DFT results

(101) surface of α-cristobalite SiO₂ with 4.9 Q³ silanols per nm², reaction O-SiMe2(OMe)* + H2O → O-SiMe2(OH)* + MeOH (co-reactant's ligand exchange; following O-H* + SiMe2(OMe)2 → O-SiMe2(OMe)* + MeOH; the grafted Si is bonded to one O of the surface), 1.63 nm² supercell
functional: r2SCAN+rVV10
highest occupied level of the slab (after the step, with any gaseous product gone, relative to vacuum): -7.58 eV
lowest unoccupied level of the slab (after the step, with any gaseous product gone, relative to vacuum): -1.34 eV
change in the cell's outward dipole (after the step, with any gaseous product gone, from the surface before the step): -0.17 e Å